DFT results

BaInBi4 in F-43m | rev-vdW-DF2 (remark: doubtful) | density of states N(E) averaged over approximately E_F ± 0.4 eV: 0.558 states/eV per atom
PbTe2 in I4/mcm, P substituting for Te, 1 in 16 | HSE06 | density of states N(E) averaged over approximately E_F ± 0.4 eV: 0.185 states/eV per atom
NiAl2O4 in I4_1/amd, sodium-for-nickel substitution, 1 in 4 | PBEsol | density of states N(E) averaged over approximately E_F ± 0.4 eV: 0.296 states/eV per atom | spin polarization near the Fermi level: -99.87 % | net spin magnetic moment per cell: 7 μB | highest spin moment of any atom: 1.702 μB
VRh3 in Pm-3m, Ag substituting for Rh, 1 in 24 | HSE06 | density of states N(E) averaged over approximately E_F ± 0.4 eV: 0.462 states/eV per atom
TaNiGe in P-62m, neutral nickel-on-germanium antisite defect (next to 6 Ni and 3 Ta), 27-atom cell | r2SCAN | density of states N(E) averaged over approximately E_F ± 0.4 eV: 0.578 states/eV per atom
Ti9ZnIn2 in P4/mmm | LDA | density of states N(E) averaged over approximately E_F ± 0.4 eV: 1.303 states/eV per atom
TiAl7 in P2/m | v2-sregTM | density of states N(E) averaged over approximately E_F ± 0.4 eV: 0.477 states/eV per atom
Hf3VTe8 in R-3m | LDA (remark: doubtful) | density of states N(E) averaged over approximately E_F ± 0.4 eV: 0.479 states/eV per atom | highest spin moment of any atom: 1.302 μB
NbCo4Ni in F-43m, neutral Nb-on-Co antisite, 24-atom cell | PBEsol | density of states N(E) averaged over approximately E_F ± 0.4 eV: 1.335 states/eV per atom | spin polarization near the Fermi level: -44.91 % | net spin magnetic moment per cell: 11.93 μB | highest spin moment of any atom: 1.056 μB
TlFeBr3 in Pnma | TM | density of states N(E) averaged over approximately E_F ± 0.4 eV: 0.388 states/eV per atom | spin polarization near the Fermi level: -97.06 % | highest spin moment of any atom: 3.475 μB
CaCu6As2 in P4/mmm | HSEsol | density of states N(E) averaged over approximately E_F ± 0.4 eV: 0.247 states/eV per atom
CrB-type NbB in Cmcm, Pt substituting for Nb, 1 in 14 | r2SCAN+D3(BJ)+SOC | density of states N(E) averaged over approximately E_F ± 0.4 eV: 0.294 states/eV per atom
Nb3Si2 in P4/mbm, gallium-for-niobium substitution (4-fold site), 1 in 18 | rev-vdW-DF2 | density of states N(E) averaged over approximately E_F ± 0.4 eV: 0.518 states/eV per atom
CuAl2-type AgIn2, lutetium-for-indium substitution, 1 in 16 | HSE06 | density of states N(E) averaged over approximately E_F ± 0.4 eV: 0.338 states/eV per atom
Sc3S2 in R-3m | vdW-DF3-opt2 | density of states N(E) averaged over approximately E_F ± 0.4 eV: 0.823 states/eV per atom
MnPtNi4 in P2/m | r2SCAN | density of states N(E) averaged over approximately E_F ± 0.4 eV: 0.784 states/eV per atom | spin polarization near the Fermi level: -52.14 % | Voigt–Reuss–Hill shear modulus: 96.59 GPa | E_Hill: 249.1 GPa | highest spin moment of any atom: 3.813 μB | Poisson's ratio (Hill): 0.290
TiFeCoGa in F-43m | vdW-DF | density of states N(E) averaged over approximately E_F ± 0.4 eV: 0.368 states/eV per atom
Y2IrRh3Ge4 in C222 | r2SCAN | density of states N(E) averaged over approximately E_F ± 0.4 eV: 0.435 states/eV per atom
TaW3S8 in Imm2, neutral tungsten vacancy (site 1 of 2), 24-atom cell | HSE06+D3(BJ) | density of states N(E) averaged over approximately E_F ± 0.4 eV: 0.211 states/eV per atom
ZrTi2Te6 in P-31m, tantalum-for-titanium substitution, 1 in 6 | r2SCAN | density of states N(E) averaged over approximately E_F ± 0.4 eV: 0.441 states/eV per atom
PdAuBi6 in R-3, neutral bismuth-on-gold antisite defect, 32-atom cell | optB88-vdW | density of states N(E) averaged over approximately E_F ± 0.4 eV: 0.536 states/eV per atom
Pd3Tl2S2 in R-3m | TM | density of states N(E) averaged over approximately E_F ± 0.4 eV: 0.521 states/eV per atom
TaAl2 in Pnma, neutral oxygen in an interstitial position, 24-atom cell | EV93 | density of states N(E) averaged over approximately E_F ± 0.4 eV: 0.379 states/eV per atom
AgP2VS6, Zn substituting for P in a sheet, 1 in 4 | PBEsol (remark: not the ground state; doubtful: the moment doesn't fit the electron count, so bands are partly filled on this k-mesh) | density of states N(E) averaged over approximately E_F ± 0.4 eV: 0.359 states/eV per atom | spin polarization near the Fermi level: 18.03 % | net spin magnetic moment per cell: 1.769 μB | highest spin moment of any atom: 1.063 μB
Ti5CrC2N4 in P1, neutral carbon vacancy (next to 2 Cr and 4 Ti), 24-atom cell | HSE06 | density of states N(E) averaged over approximately E_F ± 0.4 eV: 0.276 states/eV per atom | spin polarization near the Fermi level: -7.60 % | net spin magnetic moment per cell: 4.699 μB | highest spin moment of any atom: 2.528 μB
SrCuAl2 in R-3m, europium-for-strontium substitution, 1 in 8 | PBEsol | density of states N(E) averaged over approximately E_F ± 0.4 eV: 0.760 states/eV per atom | spin polarization near the Fermi level: 22.34 % | net spin magnetic moment per cell: 7.927 μB | highest spin moment of any atom: 6.869 μB
Ca2Rh2As in P-1, Bi substituting for As, 1 in 6 | r2SCAN+D3(BJ) | density of states N(E) averaged over approximately E_F ± 0.4 eV: 0.346 states/eV per atom
TiMoS2Se2 in Pm, neutral sulfur vacancy (site 2 of 4), 24-atom cell | GFN1-xTB (tight binding) | density of states N(E) averaged over approximately E_F ± 0.4 eV: 0.579 states/eV per atom
ordered Ge1.75Si0.25C in P3m1 | GFN1-xTB (tight binding) | density of states N(E) averaged over approximately E_F ± 0.4 eV: 0.172 states/eV per atom
V3S4 in P6_3/m, bromine-for-sulfur substitution (4-fold site), 1 in 16 | PBEsol | density of states N(E) averaged over approximately E_F ± 0.4 eV: 0.549 states/eV per atom
Cu8SnGe in P422 | PBEsol | density of states N(E) averaged over approximately E_F ± 0.4 eV: 0.310 states/eV per atom | frequency of the highest optical mode at Γ in the computed cell: 271.8 cm-1
Mg3Y3PdGa2 in P31m, neutral yttrium interstitial, 27-atom cell | HSE06 (remark: doubtful: a label or description may not fit the structure that was computed) | density of states N(E) averaged over approximately E_F ± 0.4 eV: 0.409 states/eV per atom